crystal & symmetry & system & theory & remark & result \\
\hline
N on O's site in amorphous InGaZnO4 of low density (5.24 g/cm³) & - & charge 0, with N bonded to Ga at 1.90 Å, In at 2.17 Å, In at 2.18 Å & r2SCAN & a learned potential made the glass & QTAIM charge of that N atom -1.15 e \\
O-loss channel forming CrBr$_{2}$⁻ in DEA to gaseous CrOBr$_{2}$ & - & - & r2SCAN-D4//ωB97X-D3(BJ) & not checked against measurements & thermochemical threshold E$_{th}$(0 K) 2.49 eV \\
gas-phase dissociative ionization e⁻ + SnMeF → SnMe⁺ + F + 2 e⁻ & - & - & B2GP-PLYP-D3(BJ)//ωB97X-D3(BJ) & not checked against measurements & thermochemical threshold E$_{th}$(0 K) 11.78 eV \\
reaction HCl* → Cl* + H* on Al/Ni-terminated NiAl(110) precovered with 8.5 O per nm² & - & surface cell area 0.94 nm² & RPBE//rev-vdW-DF2 & the barrier may be too high, as the path starts above the reactants' lowest state; the surface itself rearranges; the layer rearranges into a higher form than its reference, and a lower one may exist & E$_{TS}$ − E(gas-phase reactant) 0.87 eV; transition-state energy relative to that on the clean surface, both referenced to the gas phase 0.56 eV \\
adsorbed cyclo-CH(O)CHCHCHCH on the (111) surface of iridium & - & - & optB88-vdW//rev-vdW-DF2 & the same calculation in rev-vdW-DF2 missed its lab check & formation energy E$_{f}$ with respect to gaseous H$_{2}$O, CH$_{4}$ and H$_{2}$ 4.60 eV \\
gaseous NEt3 & - & name: triethylamine & binary-encounter-Bethe (BEB) theory on Hartree-Fock orbitals with an ωB97M-V threshold & not checked against measurements & electron energy at the peak of the ionisation cross section 76 eV \\
silanol-terminated SiO$_{2}$ (α-cristobalite, (101) face) with 4.9 single ≡Si–OH sites per nm² & - & O atom (in C2H7HfO3Zn; bonded to H and Hf; accepting an H bond from O) of the adsorbed product of the step Hf-O-H* + ZnEt2 → Hf-O-ZnEt* + C2H6 (earlier: HfCl4 binds at O-H and loses Cl as HCl, then H2O replaces the grafted group's Cl with OH, releasing HCl (three times)), at a coverage of 0.61/nm² & r2SCAN ΔSCF on r2SCAN+rVV10 geometries & its lab check passed, but had no case like this; the product may have lower forms & O 1s core ionization energy (relative to the vacuum level of the surface with no adsorbate, calibrated using one experimental peak) 537.73 eV; binding energy offset of the oxygen 1s photoemission peak from the substrate's own peak -0.24 eV; O 1s XPS shift due to initial-state effects, measured from the substrate's own peak -0.21 eV; O 1s final-state shift vs. the substrate line -0.03 eV \\
fluorinated monoclinic ZrO$_{2}$($\bar{1}$11) (restructured, F-bearing) after a surface uptake of 0.8 HF nm⁻² & - & 1.33 nm² surface cell & r2SCAN+rVV10 & a rebuilt layer, which a real surface needn't reach; from a provisional projection & pre-modification mean ICOHP of the back bonds to Zr that survive, at surface O that becomes bonded to 1 added H -4.63 eV; mean ICOHP per intact O–Zr back bond in the modified surface, surface O carrying 1 added H -3.05 eV \\
orthorhombic Pca2_1 Hf$_{0.5}$Zr$_{0.5}$O$_{2}$ with Al and Ge on 6.25% and 3.12% of the cation sites and compensating V_O on 1.56% of the O sites & - & stress-free, one Zr$_{15}$Hf$_{14}$Al$_{2}$GeO$_{63}$ SQS, homogeneous ferroelectric reversal along the tetragonal-mediated path & PBEsol & the same calculation in r2SCAN+rVV10 missed its lab check; the tetragonal structure is distorted; real films switch at far lower fields & ideal coercive field from the steepest point of the switching energy profile, forward 11.3 MV/cm; intrinsic E$_{c}$ from the steepest slope of the path (backward) 6.0 MV/cm \\
alpha-Al$_{2}$O$_{3}$ & #167 & N$_{\mathrm{i}}$ center, charge +2, spin 1/2, about C1 symmetry, nucleus: Al with 6 O at 1.81 to 2.03 Å, 2.55 Å from the atom with the most spin & DD-PBE0 on HSE06 geometries & a lower, rearranged state exists; the isotropic part lacks core polarization & isotropic hyperfine parameter a for ²⁷Al 26.6 MHz; axial part b of the aluminum-27 hyperfine interaction (A∥ = A$_{iso}$ + 2b) 2.62 MHz \\
an isolated pair of neutral Ar and Ni atoms & - & lowest electronic state found, classical scattering by the repulsive part of the potential, by centre-of-mass energy & scalar-relativistic PBE0 & not checked against measurements & momentum transfer cross-section σ$_{mt}$ at a collision energy of 100 eV 3.01 Å²; momentum transfer cross-section σ$_{mt}$ at a collision energy of 300 eV 1.80 Å²; momentum transfer cross-section σ$_{mt}$ at a collision energy of 1000 eV 0.969 Å²; momentum transfer cross-section σ$_{mt}$ at a collision energy of 3000 eV 0.465 Å² \\
*SiCl$_{3}$OCH(CH$_{2}$N(CH$_{3}$)$_{2}$)(CH$_{3}$) → *SiCl$_{2}$OCH(CH$_{2}$N(CH$_{3}$)$_{2}$)(CH$_{3}$) + *Cl on NiSi(111) (Ni/Si-term.) & - & - & rev-vdW-DF2 & not checked against measurements & reaction energy for separately adsorbed reactants and products -1.17 eV \\
bixbyite In$_{2}$O$_{3}$ & - & Y$_{\mathrm{In}}$ center, In site with C2 symmetry, neutral charge state & HSE06 (partly with r2SCAN force constants) + T-matrix and Boltzmann transport & the same calculation in r2SCAN missed its lab check & lattice thermal conductivity κ$_{L}$ (300 K, 1e17 defects/cm³) 12.8 W m-1 K-1; lattice thermal conductivity at 300 K for a defect concentration of 1 × 10¹⁸ cm⁻³ 12.8 W m-1 K-1; κ$_{L}$ at 300 K with 1 × 10¹⁹ defects/cm³ 12.7 W m-1 K-1; 300 K lattice thermal conductivity at a defect density of 1E20 cm-3 12.6 W m-1 K-1; phonon thermal conductivity at 300 K and a defect density of 1 × 10²¹ cm⁻³ 11.6 W m-1 K-1 \\
3-hexyne adsorbed on Co(0001), with a full layer of H in fcc hollows & - & 1.19 intact molecules per nm² & r2SCAN+rVV10 & at best metastable, as a reacted form is lower in r2SCAN+rVV10 & surface deformation energy 1.35 eV; E(adsorbate in adsorbed geometry) − E(relaxed free adsorbate) 2.72 eV; interaction energy of the strained adsorbate and surface in the distortion/interaction analysis -4.72 eV; change in nonlocal dispersion energy on adsorption -0.63 eV \\
non-crystalline In–Ga–Zn oxide with [In]:[Ga]:[Zn] = 2:1:2 & - & H atom (neighbours Ga at 1.57 Å (which has 3 O), Zn at 2.03 Å (4 O); nearest O at 2.37 and 2.71 Å) at an O vacancy holding one H (charge +1; as H on metal; the missing O was bonded to 2 Ga and 1 Zn; nearest metals Ga at 1.8 Å, Zn at 2.1 Å, Ga at 2.3 Å, Zn at 2.9 Å and In at 3.2 Å) & LAK on r2SCAN geometries & such values missed their lab check, which had only other elements; a learned potential made the glass & ²H C_Q 0.076 MHz; asymmetry η$_{Q}$ of the quadrupole coupling tensor 0.15 \\
W (110), bare & - & MoCl5 adsorbed on a full inhibitor layer of acetic acid (bound by AcOH → C2H3O2* + ½ H2; 7.4 per nm²), less one molecule per cell,, 1.48 nm² supercell & rev-vdW-DF2//r2SCAN+rVV10 & not checked against measurements; the adsorbed precursor is ionized, so this holds only at about one per cell & adsorption energy of the intact molecule, negative when bound -1.67 eV \\
Br–H bond scission in adsorbed HBr to give adatoms on nitrogen-precovered Mo(110) (8.0 N atoms/nm²) & - & surface cell area 1.12 nm² & rev-vdW-DF2 & this method missed its lab check on clean surfaces' barriers; the layer rearranges into a higher form than its reference, and a lower one may exist; the barrier may be far too high, as the top wasn't joined to the reactant; any barrier to entering the layer is left out; no saddle, as the path falls straight to the products & E$_{max}$(proposed path) − E(gas-phase reactant) 0.23 eV \\
O interstitial in 3:1:2 (In:Ga:Zn) amorphous In-Ga-Zn oxide & - & site where it relaxes to a peroxide ion in the 0 charge state, with one O coordinated to In at 2.15 and 2.17 Å and the other to Zn at 2.00 Å and In at 2.26 Å & r2SCAN & a learned potential made the glass; not checked against measurements, and a related check on crystals missed; one site in one model & transition level (0/2−) above E$_{v}$ 0.47 eV \\
gas-phase reaction Hf(N(CH3)2)4 → HfH(N(CH3)2)3 + CH3NCH2 & - & - & PBE0-D3(BJ) & not checked against measurements & heat of reaction, ΔH, at 298 K 198.2 kJ/mol; reaction entropy at 298 K and 1 bar 159 J/(mol K) \\
Hf(OEt)4 adsorbed on Ru(0001), with a quarter layer of O in hcp hollows (2×2) & - & coverage 0.57 per nm², intact & vdW-DF2 & not checked against measurements; counts from the monomer, though the vapour can be largely dimers & ΔE$_{ads}$ (negative means binding) -2.01 eV \\
a free-standing (001) film of 4 cation layers cut from polar orthorhombic (Pca21) HfO2 & - & polar axis c, with 1 × (F⁻ added on the positive face and O replaced by F on the negative face) per 26 Å² cell & r2SCAN on r2SCAN+rVV10 geometries & not checked against measurements & specific surface energy (mean of both faces, relative to the crystal and free HF and H2O at 0 K) 1.14 J m-2; formation energy relative to bulk monoclinic P21/c and gas-phase HF and H$_{2}$O at 0 K 527.2 meV per cation; E$_{rel}$ of the parent crystal (reference: bulk monoclinic P21/c) 61.7 meV per cation; electron potential energy in vacuum outside the positive polar surface minus that outside the negative one -1.09 eV \\
non-crystalline In-Ga oxide of metal composition In:Ga = 1:1 & - & In atom (neighbours O at 2.09, 2.14, 2.14, 2.19 and 2.28 Å; nearest metal In at 3.03 Å; 3.03 Å from the defect) at interstitial H (charge +1; as a hydroxyl; nearest metals In at 2.6 Å, In at 2.7 Å, In at 2.7 Å, In at 3.0 Å and Ga at 3.0 Å) & r2SCAN ΔSCF & not checked against measurements; a learned potential made the glass; includes a lasting rearrangement of the glass; without the cell's charged background, about 0.2 eV higher per unit of positive charge & In 3d core-level shift (CLS) from the mean In binding energy in the pristine film 0.71 eV \\
H-terminated Ge(111) & - & reaction Cl(g) + H* → HCl(g) (abstraction by a radical) at a surface Ge atom, 1.25 nm² surface cell & RPBE//r2SCAN+rVV10 & r2SCAN+rVV10 missed its lab check on barriers & transition-state energy relative to the adsorbed state 0.31 eV; transition-state energy relative to the separated reactants -1.12 eV; E$_{a}$,rev (from adsorbed products) 0.73 eV \\
C–La pair (neutral atoms, isolated) & - & head-on impact, CM-frame energies, lowest electronic state obtained & scalar-relativistic CCSD(T) & not checked against measurements & distance of closest approach at 1 eV 1.466 Å; distance of closest approach at 3 eV 1.413 Å; distance of closest approach at 10 eV 1.293 Å; distance of closest approach at 100 eV 0.888 Å; distance of closest approach at 300 eV 0.654 Å; distance of closest approach at 1000 eV 0.4392 Å \\